Calculated properties

formula  space group  system  method  result
CoNi₄Ag₃  P4mm, No. 99  ε_biax = +3% in the (100) plane, all other strains zero  MACE-MPA-0 (machine-learned potential)  strain energy 18.93 meV/atom; average in-plane stress (tensile positive) 6.664 GPa
Hg3Zn3SSe5  P3m1  +3.6% biaxial strain in the (0001) plane, other dimensions held  MACE-MPA-0 (machine-learned potential)  strain energy 21.36 meV/atom; average in-plane stress (tensile positive) 3.317 GPa
PtSCl₂  P1̄, No. 2  (100) in-plane biaxial strain of -2.4%  rev-vdW-DF2  strain energy 2.814 meV/atom; average in-plane stress (tensile positive) -0.758 GPa
Ca₂ScAgS₄  P2/m, No. 10  under uniaxial strain of +1.2% in the [100] direction  MACE-MPA-0 (machine-learned potential)  strain energy 0.740 meV/atom; uniaxial stress (+ tensile, − compressive) 0.930 GPa
Li12As2BiP  Imm2  -2.4% uniaxial strain along [010]  r2SCAN  strain energy 3.410 meV/atom; uniaxial stress (+ tensile, − compressive) -2.387 GPa
D019 WIr₃  P6₃/mmc, No. 194  strained +6.75% in shear between [112̄0] and [11̄00]  PET-OMat-S (machine-learned potential)  strain energy 44.15 meV/atom; τ_shear 14.84 GPa
Ga5Al3Se5S3  P3m1  -0.75% uniaxial strain along [1-100]  SevenNet-l3i5+D3(BJ) (machine-learned potential)  strain energy 0.307 meV/atom; uniaxial stress (+ tensile, − compressive) -0.564 GPa
ZnGaF₅  Immm, No. 71  under uniaxial strain of -1.5% in the [100] direction  PET-MAD-S 1.6+D3(BJ) (machine-learned potential)  strain energy 2.012 meV/atom; uniaxial stress (+ tensile, − compressive) -3.539 GPa